Calculated properties

Q: What does r2SCAN molecular dynamics give for one impact of a neutral 50 eV Ar atom on bare Cu(100) (incident along the normal, on a line that passes 0.95 Å from Cu at the top and 1.75 Å from Cu at the top, slab at 0 K, depths below the host's highest atom, negative above it) (remark: one trajectory, not a mean)?
A: The ΔE_pot at 373.1 fs is 15.06 eV and the ΔE_pot at 627.8 fs is 8.67 eV.